* NaIn₃ in C2/m, #12: DFT (r2SCAN) V/N 29 A^3/atom
* GeS4 in Fdd2: r2SCAN+rVV10 net spin moment 0.0 μB/atom
* Li₂Tc₂N₃H in P6₃/mmc, #194: hybrid DFT (HSE06) V/N 9 A^3/atom
* GeC in P2₁/m, #11: r2SCAN+rVV10 calculated band gap Eg 0.0 eV
* LiCaB₃As in I4/mmm, #139: r2SCAN+rVV10 shear modulus G 58 GPa, Young's modulus 142 GPa
* AlTi₃N₅ in I4̄m2, #119: DFT (r2SCAN) D_calc 4.26 g/cm3, energy relative to competing phases 191 meV per atom, cohesive energy (E_coh) 6.12 eV/atom, Fermi-level density of states 0.19 per eV per atom
* Li₂Cu₂O₃ in P1̄, #2: DFT (r2SCAN) highest magnetic moment on any atom 0.64 μB, saturation magnetization 0.00 T, FM stabilisation energy against the most favourable competing order -34 meV per magnetic atom
* NiAu₂As₂ in P4/mmm, #123: r2SCAN+rVV10 net spin moment 0.0 μB/atom
* MoSiO₅ in P4/n, #85: PET-MAD, harmonic, on a structure that the potential relaxed and DFT didn't lowest zone-center optical phonon frequency (MLIP, imaginary shown as negative) 109 cm⁻¹, highest zone-centre mode wavenumber from an ML force field neglecting LO/TO splitting 1068 cm⁻¹, minimum phonon frequency over cell-doubling q-points with a machine-learned interatomic potential (negative values denote imaginary frequencies) 82 cm⁻¹, largest imaginary phonon frequency from a machine-learning potential (given as negative, 0 if none) 0 cm⁻¹, highest phonon wavenumber calculated with a machine-learning force field 1121 cm⁻¹, first moment of the normalised phonon DOS from a machine-learned potential 459 cm⁻¹
* LaFe₄Si₂ in R3̄m, #166: DFT (r2SCAN) (remark: the magnetic order is undecided) highest magnetic moment on any atom 2.73 μB, saturation magnetization 0.97 T, absolute spin polarisation at the Fermi level 4 %, FM stabilisation energy against the most favourable competing order 2 meV per magnetic atom
* Nb4MnC2 in Cmcm: DFT (r2SCAN) V/N 14 A^3/atom
* Ru₂WO₇ in Cmmm, #65: r2SCAN+rVV10 E_f -1.4 eV/atom
* YPSe₃ in P2₁/c, #14: r2SCAN+rVV10 V/N 25 A^3/atom
* KSrRhNbO₆ in Fddd, #70, double counting: following, bands: pbesol, kelvin: 600: PBEsol+DMFT at 600 K share of the density of states projected onto magnetic ions at the poorer gap edge in dynamical mean-field theory (0 if there is no gap or a wide band sets it) 0.00 %
* LuFeCuGe₂ in I4̄m2, #119: DFT-PBEsol K0 121 GPa
* Au₄MoTe₄ in Pca2₁, #29: r2SCAN+rVV10 calculated Eg (direct) 1.02 eV